Simulation summary

r²SCAN+rVV10 predicts that the (0001) surface of La8IrSe4S3 (R-3m) (ending in 4 La over IrS3 and, on the other side, ending in 4 Se over 4 La) has a mean surface energy of 1.47 J/m² and a mean tensile surface stress averaged over directions of -0.3 N/m.
DFT (r2SCAN) predicts that the (211) surface of Ca6Ag16N (Im-3m) (ending in half a plane of Ag over Ca2Ag2 and, on the other side, ending in half a plane of Ag over Ag) has a mean surface energy of 0.90 J/m² and a mean tensile surface stress averaged over directions of 0.6 N/m.
DFT (r2SCAN) predicts that the (100) surface of Ba2InIrO6 (Fm-3m) (ending in O over 2 Ba and, on the other side, ending in InIrO4 over O) has a mean surface energy of 1.19 J/m² and a mean tensile surface stress averaged over directions of 1.5 N/m.
DFT (r2SCAN) predicts that the (101) surface of Ba2Sb2O7 (Imma) (ending in 2 O over 2 O and BaSb3 and, on the other side, ending in 2 O over O) has a mean surface energy of 1.20 J/m² and a mean tensile surface stress averaged over directions of 1.2 N/m.
DFT (r2SCAN) gives a (103)-oriented surface of tetragonal Pd7MnP2 (I4/mmm, tetragonal) (outermost layer Pd, subsurface Pd and Pd and, on the other side, outermost layer Pd, subsurface Pd, Pd and MnP2) a mean surface energy of 1.31 J/m² and a mean tensile surface stress averaged over directions of 1.3 N/m.
DFT (r2SCAN) predicts that a (01-12)-oriented surface of rhombohedral Sc2SeS (R3m, rhombohedral) (outermost layer Se, subsurface Sc and, on the other side, outermost layer Sc, subsurface S, Sc and Se) has a mean surface energy of 0.93 J/m² and a mean tensile surface stress averaged over directions of 0.5 N/m.
r²SCAN+rVV10 gives a (10-14)-oriented surface of rhombohedral SrBaSeS (R3m, rhombohedral) (outermost layer SrBaSeS, subsurface SrBaSeS) a mean surface energy of 0.48 J/m² and a mean tensile surface stress averaged over directions of 0.8 N/m.
DFT (r2SCAN) gives the (10-11) surface of YNi5 (P6/mmm) (ending in Ni over Ni and Ni and, on the other side, ending in YNi2 over Ni) a mean surface energy of 2.18 J/m² and a mean tensile surface stress averaged over directions of 1.9 N/m.
DFT (r2SCAN) predicts that a (10-10)-oriented surface of C40 niobium disilicide (P6222, hexagonal) (outermost layer Nb, subsurface 2 Si and, on the other side, outermost layer 2 Si, subsurface Si) has a mean surface energy of 2.30 J/m² and a mean tensile surface stress averaged over directions of 0.5 N/m.
r²SCAN+rVV10 predicts that a (110)-oriented surface of cubic Mn2ZnTe4 (Fd-3m, cubic) (outermost layer a half layer of Te, subsurface Mn and, on the other side, outermost layer a half layer of Te, subsurface ZnMnTe2) has a mean surface energy of 0.63 J/m² and a mean tensile surface stress averaged over directions of 0.0 N/m.
DFT (r2SCAN) gives a (110)-oriented surface of cubic Ag2Na (Fd-3m, cubic) (outermost layer Ag, subsurface NaAg and, on the other side, outermost layer NaAg, subsurface Ag) a mean surface energy of 0.76 J/m² and a mean tensile surface stress averaged over directions of 0.2 N/m.
DFT (r2SCAN) predicts that the (110) surface of PdP2 (C2/c) (ending in Pd over P and, on the other side, ending in P over P and Pd) has a mean surface energy of 1.40 J/m², an empty surface states below conduction bottom of 0.35 eV and a mean tensile surface stress averaged over directions of 2.1 N/m.
DFT (r2SCAN) predicts that a (001)-oriented surface of orthorhombic V2TaC (Cmcm, orthorhombic) (outermost layer V, subsurface V and, on the other side, outermost layer TaC, subsurface V) has a mean surface energy of 3.39 J/m² and a mean tensile surface stress averaged over directions of 3.4 N/m.
DFT (r2SCAN) predicts that a (100)-oriented surface of cubic Laves phase Cr2Ta (outermost layer a half layer of Ta, subsurface 2 Cr) has a mean surface energy of 3.75 J/m² and a mean tensile surface stress averaged over directions of 3.5 N/m.
r²SCAN+rVV10 predicts that a (101)-oriented surface of tetragonal SnMgSb2 (I-42d, tetragonal) (outermost layer a half layer of Sb, subsurface Mg, Sb and Sn) has a mean surface energy of 0.63 J/m², an empty surface states below conduction bottom of 0.44 eV and a mean tensile surface stress averaged over directions of 1.6 N/m.
DFT (r2SCAN) gives a (100)-oriented surface of tetragonal GaIn9Ca2 (P4/mmm, tetragonal) (outermost layer a half layer of In, subsurface Ca2In3Ga) a mean surface energy of 0.52 J/m² and a mean tensile surface stress averaged over directions of 0.5 N/m.